mBEEF run on Ni10Al2SeS3 (Amm2, No. 38) (remark: doubtful: it includes the strain energy of another functional's geometry) finished: mixing enthalpy with respect to I4/mmm Ni5AlSe2 and I4/mmm Ni5AlS2 = -1.348 meV atom⁻¹
mBEEF run on Ni5AlSeS (Cmcm, No. 63) (remark: doubtful: it includes the strain energy of another functional's geometry) finished: mixing enthalpy with respect to I4/mmm Ni5AlSe2 and I4/mmm Ni5AlS2 = -2.310 meV atom⁻¹